Calculated properties

Formula; Case; Method; Remark; ΔE_vac (P+ surface minus P− surface) [eV]
freestanding (011)-oriented HfO2 thin film 8 cation layers thick, cut from the ferroelectric orthorhombic Pca2_1 phase; polar c axis, F⁻ adsorption on the positive face and F-for-O substitution on the negative face, 2 of each per 37 Å² surface cell; PBEsol on r2SCAN+rVV10 geometries; "not checked against measurements; it may have no barrier to the lower form; only metastable"; 0.31
a free-standing (111) film of 5 cation layers cut from polar orthorhombic (Pca21) ZrO2; polar axis c, with 3 HCl taken up on each face per 46 Å² cell; r2SCAN on r2SCAN+rVV10 geometries; "not checked against measurements; it may have no barrier to the lower form; sensitive to the arrangement of H; only metastable"; -2.01
freestanding (001)-oriented Hf0.5Zr0.5O2 thin film 6 cation layers thick, cut from the ferroelectric orthorhombic Pca2_1 phase; polar axis ∥ c, alternating Hf/Zr planes, 2 HCl added per face per 26 Å², +/− faces from as-cut P; r2SCAN+rVV10; "not checked against measurements; the film left that phase as it relaxed, and what it became depends on the search; sensitive to the arrangement of H"; 0.00
free-standing wz-ZnO(0001) (bulk space group P6_3mc, thickness of 2 cation layers); (2×2) surface cell, OH⁻ on the positive face and H⁺ on the negative face, 2 of each added per 36 Å²; LDA on r2SCAN+rVV10 geometries; "not checked against measurements; sensitive to the arrangement of H"; -0.91
a free-standing (0001) film of 7 cation layers cut from wurtzite (P63mc) GaN; bare; LDA on r2SCAN+rVV10 geometries; "not checked against measurements; unsure, as the film's gap is nearly or fully closed in r2SCAN+rVV10"; -2.27